Simulation summary

Q: What does r2SCAN+rVV10 give for a single Ag adatom on Ag(111)?
A: The distance to the nearest Ag atom (at its lowest site) is 2.71 Å, the height above the clean surface's outermost atom (at its lowest site) is 2.09 Å, the Bader charge (at its lowest site) is 0.02 e, the magnitude of its Hirshfeld spin moment (at its lowest site) is 0.00 μB and the energy in the hcp hollow less that in the fcc hollow is 0.005 eV.